Compound; Case; Theory; Remark; Result
substitutional magnesium (Mg_In) near the interface in an amorphous Al₂O₃-on-In₃GaZn₂O₈ stack, both layers amorphous; a-In₃GaZn₂O₈ side of interface 1, d = 2.4 Å; TASK; "one site in one model; a metastable level in HSE06; the glass itself may hold the carrier; the same calculation in HSE06 missed its lab check"; E(0/-1) − E_V, with E_V of amorphous In₃GaZn₂O₈ 0.02 eV
oxygen vacancy (V_O) close to the interface between amorphous HfO₂ and amorphous In₃GaZn₂O₈; a-In₃GaZn₂O₈ side of interface 1, d = 1.2 Å; TASK; "one site in one model; the glass itself may hold the carrier; the defect moves or rebonds away from this site; a lower structure may be missing; the same calculation in HSE06 missed its lab check"; E(+2/0) − E_V, with E_V of amorphous In₃GaZn₂O₈ 1.75 eV